| Formula | Case | Functional | Remark | Result |
|---|---|---|---|---|
| hexagonal SiC (4H, P6₃mc) with 1.0×10²¹ N atoms/cm³ occupying 2.08% of the Si positions | ordered array of neutral impurities on hexagonal (h) sites, 4 nearest-neighbor C, pure host's r2SCAN lattice, local symmetry 3m, spin-orbit coupling neglected | HSE06 on r²SCAN geometries | not checked against measurements; another form is close in energy, and other methods may prefer it | calculated mean energy of the second-lowest minority-spin impurity band in the gap (above the valence band edge) 2.85 eV; calculated bottom of the second-lowest minority-spin impurity band in the gap (above the valence band edge) 2.84 eV; calculated top of the second-lowest minority-spin impurity band in the gap (above the valence band edge) 2.90 eV; filling of the second-lowest minority-spin impurity band in the gap 0.0 %; share on N of the second-lowest minority-spin impurity band in the gap 27 %; neighbor-atom character around N of the second-lowest in-gap impurity band in the minority-spin channel 32 % |
| zinc-blende SiC (3C, F-43m) with 6.25% Al substitution on the C sublattice (3.0×10²¹ dopants/cm³) | non-SOC calculation, ordered array of neutral impurities, host at its undoped r2SCAN lattice constants | LAK on r²SCAN geometries | not checked against measurements; its carriers are neither clearly free nor bound; the valence band edge is ill-defined | calculated mean energy of the second-lowest minority-spin impurity band in the gap (above the valence band edge) 1.40 eV; calculated bottom of the second-lowest minority-spin impurity band in the gap (above the valence band edge) 1.04 eV; calculated top of the second-lowest minority-spin impurity band in the gap (above the valence band edge) 1.74 eV; filling of the second-lowest minority-spin impurity band in the gap 53 %; share on Al of the second-lowest minority-spin impurity band in the gap 20 %; neighbor-atom character around Al of the second-lowest in-gap impurity band in the minority-spin channel 31 % |